Calculated properties

At the LDA+U level, monoclinic Fe<sub>7</sub>Sn<sub>7</sub>F<sub>34</sub> (C2/m) (remark: not the ground state) shows a largest spin moment on one atom of 4.249 μB.

According to MACE-MPA-0 (machine-learned potential), NaZnSb (P4/nmm) (+3% biaxial strain in the (001) plane) has an energy relative to the unstrained cell of 7.358 meV/atom and a mean in-plane stress, positive in tension of 1.484 GPa.